According to r2SCAN, V_O with added H near the a-Al₂O₃/a-InGa₃Zn₂O₈ interface (d_int = 2.6 Å (in a-InGa₃Zn₂O₈, from interface #1)) (remark: one site in one model; includes a wider rearrangement of the stack; a lower structure may be missing; the passivant doesn't stay bonded at the defect; not checked against measurements) has a binding energy with respect to atomic H (positive = exothermic binding) at E_F = E_V of amorphous InGa₃Zn₂O₈ of 4.38 eV, a binding energy with respect to atomic H (positive = exothermic binding) at E_F = E_V + E_g/2 of amorphous InGa₃Zn₂O₈ of 3.53 eV and an energy required to remove the H atom to a free atom, with the Fermi level at the CBM of amorphous InGa₃Zn₂O₈ of 2.67 eV. At the rev-vdW-DF2 level, atomic H adsorbate/NiAl(110) (mixed Al/Ni termination) (remark: this method missed its lab check) shows an E_form (ref. H₂(g)) of -0.31 eV. At the HSE06-D3//r2SCAN+rVV10 level, N₂O adsorbed at the fluorinated (-111) face of monoclinic HfO₂, 18.3 F per square nanometre (molecular adsorbate, areal density 0.76 nm⁻²) (remark: not checked against measurements; the surface is metastable, as it has a lower form) shows an energy of adsorption, negative when adsorption is favorable of -0.31 eV. According to ωB97M-V//ωB97X-D3(BJ), the gas-phase dissociation Ru(CO)(PMe3)⁺ → Ru(PMe3)⁺ + CO (remark: not checked against measurements; far from the other functionals) has a 0 K dissociation energy of 1.81 eV. At the rev-vdW-DF2 with HSE06 band edges level, Ni at an interstitial site in MgO [Fm-3m, no. 225] (μ_i = μ_i(pure element) for every species) (remark: a lower state may be missing; not checked against measurements) shows a formation energy with the Fermi level at midgap of 7.62 eV and a thermodynamically stable charge state at E_F = E_VBM + E_g/2 of 1 e. At the LDA on r2SCAN geometries level, the coherent twin boundary on (111) in ZnS [F-43m] (a rotation twin, under 3% compressive strain along the plane's normal, counting the work against that constant stress) shows an electron potential-energy step across the fault, towards the cation face of 0.006 eV. According to harmonic transition-state theory on r2SCAN+rVV10//rev-vdW-DF2, the reaction CH3C(CH2)N* + O* → CH3C(CH)N* + OH* on Mo(321) (remark: the same calculation in rev-vdW-DF2 missed its lab check on barriers) has a log10 of the forward rate constant in site⁻¹ s⁻¹ at 200 °C and unit coverages of 1.4, a log10 of the forward rate constant in site⁻¹ s⁻¹ at 300 °C and unit coverages of 3.6, a log10 of the forward rate constant in site⁻¹ s⁻¹ at 400 °C and unit coverages of 5.2 and a log10 of the backward rate constant in site⁻¹ s⁻¹ at 300 °C and unit coverages of 4.9. At the r2SCAN level, an O self-interstitial in wurtzite ZnO (charge 0, C1 but nearly Cs symmetry, local vibrational mode: the 2nd highest of 4, mostly of atoms other than the defect's O) (remark: its lab check passed, but had no case like this; may lie within the host's longitudinal optical band) shows a harmonic vibrational frequency of 610 cm^-1. At the ωB97M-V//PBE0-D3(BJ) level, the gas-phase reaction Sc2Br6 → 2 ScBr3 (remark: not checked against measurements) shows a dissociation enthalpy ΔH_diss at 298 K of 189.0 kJ mol⁻¹. At the transition-state theory with Eckart tunneling on r2SCAN-D4//ωB97X-D3(BJ) level, the gas-phase addition VOCl3 + H2O → V(OH)2Cl3 (remark: not checked against measurements; may be far slower at low pressure) shows a log10 k_HPL at 100 °C (k in cm³/molecule/s) of -27.9, a log10 k_HPL at 200 °C (k in cm³/molecule/s) of -25.0, a log10 k_HPL at 300 °C (k in cm³/molecule/s) of -23.0 and a log10 k_HPL at 400 °C (k in cm³/molecule/s) of -21.5. At the r2SCAN-D4//ωB97M-V level, the gas-phase reaction BiH2Cl → BiH + HCl (remark: not checked against measurements; the products need a change of spin) shows a H_TS − H_reactants at 298 K, single step of 135.4 kJ mol⁻¹. According to HISS, an N vacancy near the interface of Si₃N₄ on polar Al₀.₂₅Ga₀.₇₅N surfaces (Al₀.₂₅Ga₀.₇₅N(000-1)/a-Si₃N₄, N face, interface 2, 5.3 Å into a-Si₃N₄, site coordinated by 3 Si) (remark: one site in one model; includes a wider rearrangement of the stack; the same calculation in HSE06 missed its lab check) has an ε(+1/-1) − E_VBM, Al₀.₂₅Ga₀.₇₅N of 4.39 eV.